First-principles data

[r2SCAN+rVV10] bare Ru(0001) surface, reaction [C2H3O2]* + TiCl4 → Cl* + [C2H3O2]TiCl3* at a full inhibitor layer of acetic acid (bound by AcOH → C2H3O2* + ½ H2; 7.6 per nm²), 1.57 nm² periodic slab model (remark: not checked against measurements; a chelated product may be lower; a product has no bond to the surface, and might desorb): reaction energy with the products still adsorbed, referenced to the separated reactants = -0.99 eV
[rev-vdW-DF2] step in which adsorbed CH₃C(CH)N and adsorbed O react to give adsorbed CH₃C(C)N and adsorbed OH on Mo(321) (remark: not checked against measurements): reaction energy relative to isolated adsorbed species, without coadsorbate interactions = 0.51 eV